At the r2SCAN+rVV10 level, tetragonal AgMn3AsTe2(102) surface [P4/nmm, no. 129] (remark: may be polar) shows a specific surface energy of 0.7 J m⁻².
At the r2SCAN+rVV10 level, the (201) surface of GdBrCl [Pm] shows a specific surface energy of 0.2 J m⁻².
At the r2SCAN level, tetragonal AlZnIr4Fe2(112) surface [P4/mmm, no. 123] shows a specific surface energy of 2.5 J m⁻².
According to r2SCAN, full-Heusler TiFe2Si(110) surface (non-spin-polarized) has a specific surface energy of 3.0 J m⁻².
According to r2SCAN, monoclinic B3O3N(20-1) surface [Cm, no. 8] has a specific surface energy of 1.2 J m⁻².
According to r2SCAN+D4, the (110) surface plane of orthorhombic tellurium disulfide (TeS2) [P212121, no. 19] (remark: perhaps lowered by a distortion) has a specific surface energy of 0.2 J m⁻².
At the r2SCAN level, the (0001) surface of LiZr2N3 [P-3m1] (another cut) (remark: may be polar) shows a specific surface energy of 1.9 J m⁻².
At the r2SCAN+rVV10 level, monoclinic CuAg3TeS(10-1) surface [P21, no. 4] (remark: perhaps lowered by a distortion) shows a specific surface energy of 0.4 J m⁻².
According to r2SCAN, tetragonal Cr3VSi8(001) surface [P4/mmm, no. 123] has a specific surface energy of 2.5 J m⁻².
According to r2SCAN, the (112) surface of Hf2Si [Fddd] has a specific surface energy of 2.4 J m⁻².
At the r2SCAN+U level, the (001) surface of AgFeF5 [C2/c] shows a specific surface energy of 0.4 J m⁻².
According to PBEsol, hexagonal BiCrTb3Nd3Te(21-30) surface [P-6, no. 174] has a specific surface energy of 0.9 J m⁻².